Relaxed structures from a DFT study of Mg on C's site next to S on C's site in C (Fd-3m)

They can include metastable forms and reference structures, such as a clean host or a free molecule. Learned potentials proposed many of the starting structures, and made any amorphous part.

A periodic cell (C254MgS, charge +2, net moment 2 μB), relaxed in DD-r2SCAN (17.3% exact exchange):
256
Lattice="-7.0916 7.0916 7.0916 7.0916 -7.0916 7.0916 7.0916 7.0916 -7.0916" pbc="T T T"
C 6.166 7.972 -4.393
C 7.756 6.089 -4.316
C 5.297 5.309 -3.536
C 8.796 5.278 -3.505
C 7.026 7.071 -3.497
C 5.296 8.868 -3.529
C 9.746 2.657 -2.656
C 4.42 4.429 -2.655
C 7.961 4.399 -2.626
C 6.159 6.204 -2.616
C 4.417 7.974 -2.649
C 7.091 1.77 -1.771
C 10.636 1.772 -1.773
C 5.317 3.546 -1.773
C 8.858 3.53 -1.757
C 3.539 5.323 -1.771
C 7.076 5.314 -1.755
C 3.538 8.858 -1.774
C 5.292 7.088 -1.748
C 9.749 0.887 -0.885
C 4.436 2.664 -0.89
C 7.977 2.651 -0.878
C 11.521 2.661 -0.887
C 2.658 4.445 -0.891
C 6.199 4.43 -0.877
C 9.746 4.43 -0.883
C 4.418 6.208 -0.873
C 7.971 6.203 -0.877
C 2.654 7.975 -0.884
C 6.199 7.975 -0.879
C 4.435 9.737 -0.893
C 2.667 11.476 -0.933
C 1.841 1.868 -0.095
C 1.767 12.363 -0.052
C 7.095 0.002 -0.002
C 10.632 0 0.001
C 5.324 1.778 -0.004
C 8.863 1.77 0.004
C 12.405 1.769 0.004
C 7.091 3.545 0.003
C 10.636 3.546 0.001
C 0.001 3.555 0
C 3.561 3.571 -0.006
C 1.771 5.325 0
C 5.317 5.325 0.005
C 8.863 5.318 0.003
C 0.003 7.092 0.005
C 3.538 7.092 0.007
C 7.089 7.092 0.005
C 1.77 8.859 -0.001
C 5.319 8.859 0.002
C 3.551 10.612 -0.015
C 9.747 -0.884 0.889
S 0.979 0.828 0.945
C 4.444 0.889 0.885
C 7.979 0.886 0.887
C 11.515 0.885 0.888
C 2.685 2.706 0.882
C 6.21 2.663 0.888
C 9.749 2.659 0.886
C 0.885 4.444 0.886
C 4.44 4.448 0.889
C 7.978 4.432 0.887
C -0.888 6.207 0.887
C 2.656 6.21 0.89
C 6.205 6.209 0.889
C 0.886 7.976 0.889
C 4.43 7.977 0.889
C 2.658 9.741 0.883
C 0.873 11.51 0.891
C 7.094 -1.773 1.772
C 10.629 -1.774 1.774
C 5.333 0.007 1.767
C 8.862 0.001 1.773
C 12.392 -0.004 1.777
C 3.584 1.83 1.773
C 7.095 1.775 1.771
C 10.632 1.773 1.773
C 8.864 3.545 1.771
C 1.773 3.567 1.776
C 5.339 3.569 1.772
C -0.002 5.325 1.774
C 3.547 5.328 1.775
C 7.096 5.324 1.772
C 1.772 7.093 1.775
C 5.317 7.093 1.774
C -0.003 8.86 1.773
C 3.544 8.861 1.773
C 1.763 10.624 1.767
C -0.065 12.362 1.794
C -0.067 1.839 1.862
Mg 2.278 -0.429 2.202
C 4.459 -0.875 2.649
C 9.745 -2.659 2.659
C 7.978 -0.884 2.658
C 11.51 -0.892 2.666
C 6.214 0.893 2.661
C 9.747 0.884 2.658
C 0.886 2.7 2.693
C 4.476 2.708 2.669
C 7.98 2.658 2.656
C 11.514 2.66 2.66
C -0.889 4.441 2.66
C 2.663 4.447 2.665
C 6.216 4.444 2.659
C 9.75 4.431 2.655
C 0.887 6.209 2.659
C 4.432 6.21 2.66
C -0.887 7.976 2.656
C 2.657 7.978 2.661
C 0.879 9.742 2.662
C 4.432 9.747 2.657
C -0.933 11.481 2.661
C 2.642 11.502 2.651
C 2.86 1.176 2.87
C 7.091 -3.544 3.544
C 5.32 -1.774 3.547
C 8.861 -1.768 3.542
C 7.094 0.001 3.546
C 10.629 -0.001 3.548
C 8.863 1.767 3.54
C 7.096 3.546 3.54
C 10.633 3.543 3.54
C -1.772 5.321 3.54
C 1.773 5.327 3.549
C 5.32 5.325 3.544
C 8.864 5.316 3.538
C 0.004 7.093 3.541
C 3.543 7.094 3.545
C 7.09 7.092 3.54
C -1.775 8.86 3.54
C 1.771 8.862 3.547
C 5.317 8.864 3.545
C 3.542 10.636 3.545
C 3.598 0.051 3.607
C 1.767 1.826 3.593
C 5.34 1.788 3.554
C -0.006 3.568 3.564
C 3.554 3.57 3.557
C -0.016 10.62 3.551
C 4.426 -2.656 4.429
C 7.976 -2.649 4.422
C 6.208 -0.883 4.435
C 9.745 -0.885 4.432
C 0.873 0.883 4.447
C 7.978 0.886 4.432
C 9.749 2.647 4.421
C -0.891 2.661 4.439
C 6.216 2.666 4.437
C -2.655 4.426 4.419
C 0.888 4.447 4.443
C 4.437 4.446 4.439
C 7.98 4.422 4.418
C -0.876 6.206 4.421
C 2.658 6.21 4.434
C 6.203 6.205 4.424
C -2.651 7.976 4.417
C 0.886 7.978 4.433
C 4.427 7.979 4.429
C -0.892 9.742 4.435
C 2.642 -0.878 4.455
C 4.475 0.911 4.479
C 2.667 2.706 4.48
C 5.316 -3.545 5.318
C 8.865 -3.525 5.298
C 3.542 -1.772 5.321
C 7.091 -1.771 5.318
C 1.763 0.006 5.333
C 5.336 0.002 5.339
C 8.861 0 5.319
C -0.006 1.775 5.328
C 3.551 1.788 5.344
C 7.095 1.771 5.321
C -1.773 3.544 5.318
C 5.318 3.547 5.321
C 8.862 3.522 5.296
C 1.77 3.569 5.343
C -3.538 5.308 5.295
C 0.005 5.325 5.319
C 3.542 5.325 5.322
C 7.086 5.301 5.297
C -1.752 7.093 5.296
C 1.772 7.094 5.32
C 5.307 7.088 5.309
C -3.531 8.871 5.294
C 7.979 -4.397 6.171
C 6.201 -2.655 6.203
C 4.432 -0.884 6.209
C 7.976 -0.884 6.206
C 2.658 0.891 6.216
C 6.213 0.887 6.216
C 0.886 2.662 6.213
C 4.435 2.666 6.219
C 7.977 2.652 6.203
C -0.875 4.428 6.199
C 2.657 4.444 6.218
C 6.201 4.426 6.204
C -2.616 6.196 6.157
C 0.888 6.209 6.207
C 4.423 6.205 6.205
C 7.978 6.172 6.165
C -4.407 7.983 6.159
C -0.881 7.977 6.202
C 6.189 7.976 6.189
C 7.025 7.003 7.026
C -3.508 7.092 7.035
C 5.317 -1.772 7.093
C 3.544 0 7.095
C 1.77 1.774 7.098
C 5.319 1.771 7.097
C 0.003 3.544 7.094
C 3.538 3.547 7.099
C 7.086 3.537 7.09
C -1.751 5.311 7.077
C 1.771 5.325 7.098
C 5.296 5.302 7.089
C -4.231 5.996 7.689
C 6.189 -4.416 7.981
C 4.427 -2.656 7.978
C 2.657 -0.887 7.979
C 0.886 0.884 7.98
C 4.43 0.885 7.98
C -0.878 2.649 7.978
C 2.654 2.658 7.981
C 6.199 2.652 7.982
C -2.616 4.386 7.954
C 0.886 4.433 7.979
C 4.417 4.422 7.983
C -0.877 6.204 7.972
C 6.166 6.167 7.985
C -3.494 5.258 8.814
C 5.307 -3.535 8.869
C 3.543 -1.772 8.863
C 1.772 -0.002 8.864
C 5.317 -0.001 8.863
C 0.003 1.769 8.865
C 3.538 1.766 8.865
C -1.756 3.526 8.863
C 1.77 3.546 8.865
C 5.292 3.522 8.868
C 0.887 -0.885 9.747
C 4.432 -0.887 9.746
C -0.888 0.887 9.749
C 2.656 0.883 9.747
C 4.418 2.646 9.749
C 0.884 2.659 9.749
C -0.884 4.43 9.748
C 3.547 -0.001 10.629
C 1.771 1.774 10.631
C 3.539 3.544 10.633
C 2.663 -0.892 11.509
C 0.885 0.887 11.513
C -0.891 2.662 11.52
C 2.658 2.664 11.512
C 1.773 -0.002 12.389
C 0.001 1.774 12.401

A periodic cell (C254MgS, charge +1, net moment 1 μB), relaxed in DD-r2SCAN (17.3% exact exchange):
256
Lattice="-7.0916 7.0916 7.0916 7.0916 -7.0916 7.0916 7.0916 7.0916 -7.0916" pbc="T T T"
C 7.089 5.32 -5.316
C 5.318 7.092 -5.318
C 6.202 4.432 -4.432
C 4.434 6.205 -4.433
C 7.082 3.546 -3.539
C 5.317 5.317 -3.547
C 3.55 7.093 -3.548
C 2.662 2.659 -2.66
C 6.199 2.657 -2.657
C 4.431 4.424 -2.666
C 2.666 6.204 -2.665
C 6.201 6.206 -2.661
C 4.433 7.976 -2.664
C 9.697 2.672 -2.584
C 7.957 4.435 -2.641
C 3.545 1.772 -1.773
C 7.083 1.774 -1.767
C 1.78 3.547 -1.772
C 5.315 3.541 -1.774
C 3.547 5.304 -1.787
C 7.08 5.32 -1.766
C 5.317 7.086 -1.78
C 3.545 8.858 -1.781
C 10.597 1.773 -1.73
C 8.817 3.547 -1.721
C 2.657 0.887 -0.887
C 6.202 0.889 -0.886
C 9.733 0.882 -0.862
C 0.89 2.664 -0.882
C 4.43 2.656 -0.886
C 7.951 2.661 -0.858
C 2.661 4.425 -0.889
C 6.198 4.425 -0.885
C 4.429 6.177 -0.912
C 2.655 7.96 -0.906
C 3.547 0.002 -0.001
C 7.096 0.01 -0.001
C 10.635 -0.001 0.008
C 1.772 1.772 0.001
C 5.316 1.773 0.002
C 8.852 1.776 0.017
C -0.001 3.547 0.008
C 3.544 3.54 -0.001
C 7.076 3.543 0.015
C 1.767 5.306 -0.004
C 5.314 5.303 -0.011
C 3.544 7.041 -0.046
C 1.739 8.839 -0.032
C 4.419 7.903 0.835
C 2.61 9.679 0.839
C 2.66 -0.886 0.889
C 6.222 -0.866 0.884
C 9.757 -0.883 0.889
C 13.295 -0.885 0.886
C 0.884 0.887 0.886
C 4.431 0.888 0.887
C 7.978 0.893 0.894
C 11.523 0.887 0.891
C -0.888 2.659 0.891
C 2.658 2.657 0.886
C 6.197 2.659 0.895
C 9.747 2.661 0.896
C 0.882 4.425 0.889
C 4.429 4.423 0.884
C 7.974 4.43 0.894
C -0.894 6.204 0.894
C 2.648 6.181 0.876
C 6.208 6.181 0.87
C 0.865 7.96 0.884
C 0.885 11.522 0.889
C 5.317 7.049 1.734
C 3.426 8.596 1.655
C 10.642 -1.772 1.773
C 3.559 -1.749 1.788
C 7.141 -1.726 1.772
C 1.77 0.002 1.776
C 5.324 0.008 1.773
C 8.878 0.015 1.776
C -0.002 1.772 1.774
C 3.544 1.772 1.773
C 7.089 1.776 1.778
C 10.639 1.777 1.777
C -1.778 3.544 1.777
C 1.77 3.54 1.773
C 5.314 3.542 1.776
C 8.862 3.546 1.779
C -0.016 5.304 1.776
C 3.539 5.305 1.767
C 7.091 5.311 1.772
C 1.725 7.041 1.772
C -1.777 7.093 1.778
C -0.009 8.858 1.773
C -1.773 10.638 1.773
C 1.748 10.623 1.788
Mg 3.915 10.266 2.144
C 6.279 -2.607 2.648
C 2.606 7.903 2.648
C 9.759 -2.657 2.658
C 2.61 -2.611 2.732
C 0.871 -0.872 2.665
C 4.441 -0.874 2.67
C 8.005 -0.86 2.658
C -0.891 0.889 2.66
C 2.658 0.888 2.66
C 6.206 0.891 2.662
C 9.758 0.894 2.66
C -2.661 2.66 2.661
C 0.885 2.656 2.658
C 4.43 2.658 2.659
C 7.977 2.661 2.663
C -0.895 4.424 2.66
C 2.656 4.423 2.658
C 6.203 4.428 2.66
C -2.662 6.205 2.663
C 0.859 6.177 2.658
C 4.427 6.187 2.656
C -0.892 7.976 2.662
C 0.873 9.741 2.67
C -2.659 9.752 2.659
S 5.162 9.019 3.391
C 7.133 -3.507 3.546
C 8.879 -1.762 3.543
C -0.008 0.007 3.546
C 7.096 0.007 3.546
C -1.775 1.774 3.545
C 1.773 1.773 3.544
C 5.317 1.775 3.546
C 8.865 1.775 3.546
C -3.547 3.546 3.547
C -0.003 3.541 3.544
C 3.547 3.542 3.543
C 7.09 3.545 3.547
C -1.776 5.317 3.546
C 1.761 5.303 3.543
C 5.315 5.312 3.544
C 3.505 7.049 3.546
C -3.546 7.092 3.547
C -0.009 7.086 3.546
C -1.776 8.865 3.546
C -3.543 10.635 3.543
C 5.323 -1.763 3.552
C 1.739 -1.74 3.572
C 3.545 0.008 3.553
C 1.762 8.859 3.552
C 3.427 -3.428 3.814
C 8.001 -2.642 4.437
C 6.208 -0.879 4.437
C 0.885 0.889 4.431
C 4.433 0.891 4.435
C 7.976 0.888 4.43
C -0.886 2.657 4.428
C 2.666 2.659 4.426
C 6.201 2.66 4.43
C 9.75 2.659 4.431
C -2.66 4.432 4.431
C 0.886 4.425 4.426
C 4.431 4.428 4.432
C 7.976 4.434 4.432
C -0.889 6.206 4.43
C 2.641 6.181 4.437
C 6.197 6.208 4.426
C -2.661 7.981 4.43
C 0.878 7.974 4.437
C 6.251 -4.343 4.48
C 4.419 -2.607 4.508
C 2.655 -0.866 4.451
C 4.342 7.931 4.48
C 7.094 -5.311 5.323
C 7.094 -1.766 5.323
C 1.77 0.01 5.325
C 5.317 0.007 5.325
C 8.862 -0.006 5.309
C 0.004 1.774 5.312
C 3.55 1.776 5.318
C 7.083 1.773 5.312
C -1.768 3.546 5.311
C 1.786 3.543 5.305
C 5.318 3.545 5.318
C 8.862 3.543 5.317
C -3.544 5.32 5.317
C 0.005 5.32 5.309
C 3.544 5.311 5.32
C 7.09 5.321 5.318
C -1.774 7.099 5.312
C 1.765 7.088 5.323
C 5.31 7.088 5.323
C 5.317 -3.507 5.361
C 3.544 -1.726 5.37
C 6.197 -6.198 6.203
C 4.427 -4.428 6.224
C 2.648 -2.649 6.23
C 6.208 -2.642 6.229
C 0.885 -0.886 6.207
C 4.429 -0.86 6.234
C 7.976 -0.888 6.205
C -0.884 0.883 6.198
C 2.666 0.893 6.207
C 6.201 0.888 6.205
C -2.651 2.65 6.193
C 0.913 2.661 6.179
C 4.434 2.661 6.205
C 7.963 2.655 6.191
C -4.431 4.43 6.205
C -0.869 4.435 6.186
C 2.665 4.43 6.202
C 6.203 4.434 6.205
C -2.656 6.22 6.191
C 0.887 6.206 6.205
C 4.427 6.201 6.21
C 0.05 3.547 7.045
C 7.09 -7.091 7.09
C 5.315 -5.317 7.099
C 3.539 -3.54 7.106
C 1.767 -1.768 7.105
C 5.314 -1.762 7.108
C 0.003 -0.004 7.086
C 3.547 0.015 7.107
C 7.08 -0.006 7.09
C -1.768 1.767 7.082
C 1.788 1.776 7.081
C 5.317 1.775 7.093
C -3.532 3.531 7.069
C 3.55 3.546 7.091
C 7.089 3.543 7.091
C -5.315 5.314 7.097
C 1.785 5.323 7.087
C 5.318 5.318 7.093
C -1.748 5.352 7.059
C -0.813 2.672 7.926
C -2.588 4.48 7.931
C 4.429 -2.657 7.987
C 2.661 -0.883 7.986
C 0.909 0.882 7.961
C 4.431 0.894 7.986
C 2.667 2.661 7.976
C 6.202 2.659 7.979
C 0.91 4.443 7.968
C 4.434 4.433 7.978
C -1.506 3.664 8.747
C 0.041 1.773 8.826
C 3.544 -1.772 8.871
C 1.78 -0.001 8.864
C 3.549 1.777 8.867
C 1.786 3.552 8.859
C 0.89 -0.891 9.747
C -0.84 0.839 9.662
C 0.903 2.663 9.748
C 2.658 -2.659 9.754
C 2.662 0.887 9.752
C 1.773 -1.774 10.639
C 0.003 -0.004 10.63
C 1.778 1.775 10.636
C 2.657 -0.885 11.524
C 0.883 0.893 11.517
C 1.77 0.001 12.41
C 0.885 -0.886 13.297

A periodic cell (C254MgS), relaxed in DD-r2SCAN (17.3% exact exchange):
256
Lattice="-7.0916 7.0916 7.0916 7.0916 -7.0916 7.0916 7.0916 7.0916 -7.0916" pbc="T T T"
C 6.206 6.201 -6.201
C 7.089 5.317 -5.318
C 6.204 4.432 -4.432
C 7.973 6.201 -4.434
C 6.198 7.966 -4.426
C 8.855 5.318 -3.554
C 3.545 3.546 -3.546
C 7.091 3.547 -3.546
C 5.319 5.316 -3.547
C 7.088 7.084 -3.543
C 5.307 8.843 -3.536
C 6.207 2.661 -2.658
C 9.754 2.669 -2.658
C 4.435 4.432 -2.664
C 7.974 4.432 -2.661
C 6.203 6.2 -2.658
C 4.427 7.967 -2.655
C 7.096 1.79 -1.755
C 10.637 1.774 -1.772
C 5.318 3.546 -1.774
C 8.861 3.549 -1.771
C 3.555 5.32 -1.784
C 7.089 5.316 -1.773
C 5.319 7.085 -1.769
C 3.543 8.863 -1.772
C 6.207 0.887 -0.885
C 9.754 0.888 -0.876
C 4.432 2.658 -0.887
C 7.976 2.668 -0.877
C 11.516 2.656 -0.889
C 2.674 4.439 -0.902
C 6.205 4.431 -0.886
C 9.742 4.433 -0.892
C 4.439 6.206 -0.887
C 7.974 6.2 -0.885
C 2.661 7.984 -0.889
C 6.206 7.963 -0.871
C 4.429 9.746 -0.876
C 2.648 11.525 -0.877
C 0.885 13.296 -0.886
C 1.836 5.395 -0.064
C 3.545 -0.001 0
C 7.091 -0.001 0.002
C 10.637 -0.007 0.007
C 1.768 1.769 0.003
C 5.318 1.772 0
C 8.861 1.774 0.004
C 12.393 1.752 -0.002
C 3.548 3.549 0.003
C 7.09 3.55 0.004
C 10.629 3.543 -0.002
C 5.321 5.318 0.001
C 8.859 5.317 -0.001
C 3.565 7.107 -0.002
C 7.09 7.083 0.008
C 1.774 8.871 -0.002
C 0 10.641 -0.001
C 1.767 12.41 0.004
C -0.001 14.179 0.001
C 6.204 -0.887 0.886
C 0.883 0.879 0.888
C 4.435 0.882 0.886
C 7.974 0.885 0.887
C 11.511 0.871 0.89
C 2.674 2.643 0.894
C 6.205 2.66 0.886
C 9.742 2.654 0.888
C 4.437 4.433 0.888
C 7.975 4.433 0.888
C 2.695 6.241 0.889
C 6.207 6.203 0.89
C 0.891 7.987 0.881
C 4.445 7.989 0.89
C 2.663 9.758 0.888
C 0.883 11.525 0.888
S 0.777 4.54 0.995
C 7.089 -1.772 1.772
C 1.771 -0.004 1.773
C 5.319 -0.002 1.77
C 8.855 -0.008 1.773
C 12.407 -0.008 1.775
C 10.608 1.745 1.776
C -0.005 1.757 1.777
C 3.555 1.762 1.775
C 7.089 1.773 1.771
C 1.836 3.481 1.849
C 5.321 3.546 1.773
C 8.859 3.544 1.772
C 3.56 5.322 1.777
C 7.091 5.319 1.774
C 1.836 7.142 1.793
C 5.325 7.094 1.775
C 0.007 8.874 1.765
C 3.572 8.892 1.776
C -1.774 10.639 1.773
C 1.773 10.641 1.771
Mg -0.465 5.781 2.236
C -0.874 7.995 2.646
C 6.206 -2.656 2.656
C 4.43 -0.887 2.655
C 7.973 -0.889 2.656
C 11.521 -0.891 2.66
C 2.659 0.878 2.661
C 6.203 0.887 2.655
C 9.734 0.871 2.657
C 0.883 2.622 2.696
C 11.476 2.61 2.656
C 4.439 2.658 2.661
C 7.974 2.661 2.655
C 2.695 4.434 2.696
C 6.207 4.436 2.657
C 9.742 4.426 2.66
C 4.443 6.211 2.665
C 7.977 6.205 2.659
C 2.706 8.024 2.656
C 0.89 9.758 2.66
C -1.031 4.182 2.803
C 1.135 6.348 2.803
C 3.545 -3.54 3.539
C 5.315 -1.771 3.539
C 8.862 -1.774 3.542
C 3.541 -0.003 3.54
C 7.088 0.002 3.539
C 10.633 -0.007 3.544
C 5.319 1.776 3.54
C 8.856 1.771 3.539
C 7.09 3.553 3.538
C 5.325 5.32 3.548
C 8.862 5.318 3.545
C -1.77 8.862 3.542
C 1.774 1.752 3.562
C -0.021 3.48 3.597
C 3.565 3.543 3.562
C 10.616 3.529 3.55
C -1.823 5.241 3.594
C 1.836 5.338 3.597
C 0.076 7.139 3.594
C 3.566 7.101 3.556
C 1.788 8.884 3.55
C 4.419 -2.656 4.418
C 7.975 -2.658 4.426
C 2.643 -0.89 4.418
C 6.198 -0.881 4.42
C 9.75 -0.886 4.424
C 0.881 0.871 4.444
C 4.427 0.89 4.421
C 7.973 0.897 4.418
C 2.661 2.656 4.439
C 6.206 2.674 4.418
C 9.739 2.654 4.434
C 0.891 4.426 4.441
C 4.445 4.435 4.444
C 7.976 4.434 4.431
C -0.874 6.191 4.45
C 6.208 6.205 4.433
C -2.655 7.972 4.427
C 4.442 7.982 4.436
C -0.885 2.61 4.479
C -2.698 4.415 4.47
C 2.706 6.202 4.479
C 0.902 8.015 4.47
C 5.301 -3.549 5.298
C 8.86 -3.543 5.315
C 3.517 -1.77 5.291
C 7.086 -1.769 5.303
C 1.765 -0.007 5.318
C 5.307 0.01 5.297
C 8.865 0.016 5.298
C -0.005 1.745 5.346
C 3.543 1.774 5.318
C 7.087 1.8 5.291
C -1.779 3.529 5.339
C 1.774 3.543 5.326
C 8.859 3.547 5.32
C 5.324 3.552 5.318
C -3.565 5.312 5.337
C 0.007 5.31 5.329
C 3.572 5.321 5.346
C 7.092 5.319 5.319
C -1.77 7.087 5.317
C 1.788 7.096 5.339
C 5.324 7.089 5.322
C -3.546 8.862 5.317
C 7.969 -4.449 6.189
C 6.167 -2.657 6.168
C 4.384 -0.89 6.157
C 7.974 -0.851 6.168
C 2.648 0.888 6.2
C 6.207 0.933 6.157
C 0.884 2.654 6.213
C 4.429 2.669 6.2
C 7.976 2.667 6.2
C -0.888 4.426 6.213
C 2.663 4.433 6.213
C 6.208 4.434 6.207
C -2.662 6.202 6.207
C 0.89 6.205 6.213
C 4.445 6.202 6.221
C -4.433 7.977 6.204
C 6.203 7.97 6.204
C 7.014 -3.611 7.027
C 5.266 -1.754 7.027
C 7.071 0.05 7.027
C 3.524 0.004 7.076
C -1.768 1.771 7.098
C 1.768 1.774 7.094
C 5.313 1.792 7.076
C -3.549 3.547 7.096
C 0 3.544 7.096
C 3.543 3.549 7.094
C -1.774 5.318 7.093
C 1.773 5.317 7.096
C 5.325 5.318 7.099
C 6.061 -0.744 7.728
C 6.167 -4.47 7.98
C 4.422 -2.665 7.973
C 2.651 -0.887 7.973
C 0.885 0.885 7.98
C 4.393 0.924 7.961
C -0.883 2.661 7.981
C 2.648 2.668 7.979
C 6.204 2.666 7.973
C -2.659 4.434 7.978
C 0.883 4.433 7.98
C 4.432 4.432 7.98
C -4.434 6.204 7.978
C 2.656 6.2 7.981
C 5.269 0.048 8.787
C 5.266 -3.611 8.884
C 3.535 -1.782 8.856
C 1.77 -0.001 8.864
C 0.001 1.773 8.866
C 3.526 1.79 8.859
C 1.767 3.55 8.864
C -1.766 3.553 8.865
C -3.548 5.319 8.862
C 3.544 5.316 8.866
C 4.414 -0.9 9.737
C 2.656 0.887 9.748
C -2.646 2.674 9.748
C 4.429 2.661 9.748
C -4.436 4.434 9.747
C -0.883 0.887 9.751
C 0.885 2.66 9.75
C 2.657 4.431 9.75
C 0.001 -0.002 10.636
C 3.547 -0.004 10.634
C -1.768 1.776 10.635
C 1.771 1.772 10.637
C -0.001 3.546 10.634
C 2.656 -0.89 11.525
C 0.885 0.882 11.519
C -0.889 2.658 11.516
C 2.659 2.658 11.523
C 1.771 -0.001 12.41
C -0.004 1.761 12.399
